DFT results

[r2SCAN, with a whole hole] Al(NH3)Br3 (R3m), element: N, hole: whole: first inflection of the N K edge with a whole hole = 403.9 eV, first peak of the N K edge with a whole hole = 404.5 eV, cross-section at the first peak of the N K edge with a whole hole = 5.446 Mb, tallest peak of the N K edge with a whole hole = 404.5 eV